{"compound": "KAgZn₂Cl₆", "space_group": "C2/c, no. 15", "method": "r²SCAN+rVV10", "electron occupation of the 3p subshell per potassium atom": 6.0, "band center ε_3p − E_VBM of occupied K states [eV]": -12.07, "electron occupation of the 4d subshell per silver atom": 9.9, "band center ε_4d − E_VBM of occupied Ag states [eV]": -1.65, "electron occupation of the 3d subshell per zinc atom": 10, "band center ε_3d − E_VBM of occupied Zn states [eV]": -5.96}
{"compound": "BaGaGe", "space_group": "P6̄m2, no. 187", "method": "r2SCAN", "electron occupation of the 5p subshell per barium atom": 6.0, "centre of gravity of the occupied Ba 5p states with respect to the Fermi energy [eV]": -13.86, "electron occupation of the 4s subshell per gallium atom": 1.2, "centre of gravity of the occupied Ga 4s states with respect to the Fermi energy [eV]": -7.08, "electron occupation of the 4p subshell per gallium atom": 2.6, "centre of gravity of the occupied Ga 4p states with respect to the Fermi energy [eV]": -3.14}
{"compound": "AuCu3-type uranium trialuminide", "method": "r2SCAN", "electron occupation of the 6d subshell per uranium atom": 3.5, "centre of gravity of the occupied U 6d states with respect to the Fermi energy [eV]": -2.58, "electron occupation of the 5f subshell per uranium atom": 2.9, "centre of gravity of the occupied U 5f states with respect to the Fermi energy [eV]": -0.61, "electron occupation of the 3p subshell per aluminum atom": 1.8, "centre of gravity of the occupied Al 3p states with respect to the Fermi energy [eV]": -2.71}
{"compound": "Ba2PdAuIn4", "space_group": "Amm2", "method": "r2SCAN", "electron occupation of the 5p subshell per barium atom": 6.0, "centre of gravity of the occupied Ba 5p states with respect to the Fermi energy [eV]": -14.04, "electron occupation of the 4d subshell per palladium atom": 9.4, "centre of gravity of the occupied Pd 4d states with respect to the Fermi energy [eV]": -3.04, "electron occupation of the 5d subshell per gold atom": 9.6, "centre of gravity of the occupied Au 5d states with respect to the Fermi energy [eV]": -4.95}
{"compound": "Y3Pd2Ga4", "space_group": "C2/m", "method": "r2SCAN", "electron occupation of the 4d subshell per yttrium atom": 2.0, "centre of gravity of the occupied Y 4d states with respect to the Fermi energy [eV]": -2.45, "electron occupation of the 4d subshell per palladium atom": 9.3, "centre of gravity of the occupied Pd 4d states with respect to the Fermi energy [eV]": -3.34, "electron occupation of the 4s subshell per gallium atom": 1.1, "centre of gravity of the occupied Ga 4s states with respect to the Fermi energy [eV]": -6.59}
{"compound": "Ti5Ge3", "space_group": "I4/mcm", "method": "r2SCAN", "electron occupation of the 3d subshell per titanium atom": 3.0, "centre of gravity of the occupied Ti 3d states with respect to the Fermi energy [eV]": -1.46, "electron occupation of the 4s subshell per germanium atom": 1.4, "centre of gravity of the occupied Ge 4s states with respect to the Fermi energy [eV]": -9.15, "electron occupation of the 4p subshell per germanium atom": 3.2, "centre of gravity of the occupied Ge 4p states with respect to the Fermi energy [eV]": -3.13}
{"compound": "SrLa₂Se₃", "space_group": "P3̄m1, no. 164", "method": "r²SCAN+rVV10", "electron occupation of the 5d subshell per lanthanum atom": 2.1, "electron occupation of the 4f subshell per lanthanum atom": 0.2, "centre of gravity of the occupied La 4f states with respect to the Fermi energy [eV]": -2.54, "electron occupation of the 4p subshell per selenium atom": 4.8, "centre of gravity of the occupied Se 4p states with respect to the Fermi energy [eV]": -4.32}
{"compound": "ScRhGa5", "space_group": "P4/mmm", "method": "r2SCAN", "electron occupation of the 4p subshell per gallium atom": 2.0, "centre of gravity of the occupied Ga 4p states with respect to the Fermi energy [eV]": -3.93}